formula & space group & system & method & remark & volume [Å³/atom] \\
\hline
Ba5Hf4S13 & I4/mmm & - & DFT-PBEsol & - & 24.9 \\
Ni2Co3RuSi4 & Pmm2 & - & DFT-r2SCAN & - & 11.8 \\
Pt2CoSc3 & P4/mmm, No. 123 & 8 GPa & CHGNet 0.3.0 (machine-learned potential) & doubtful: it relaxed to a cell whose proportions differ from the given one's by over 8% & 16.2 \\
Zr3CdC2 & P6_3/mmc, No. 194 & - & PET-OMat-S (machine-learned potential) & - & 16.7 \\
potassium cyanide & R3m, No. 160 & 20 GPa & DFT (LDA) & - & 12.2 \\
SnZnNa2Se4 & I-42m, No. 121 & 2 GPa & DFT-PBEsol & - & 22.1 \\
In4Al3P4Bi3 & R3m, No. 160 & - & MACE-MPA-0 (machine-learned potential) & - & 28.9 \\
Co8Cr & I4/mmm, No. 139 & - & SevenNet-0 (machine-learned potential) & - & 10.7 \\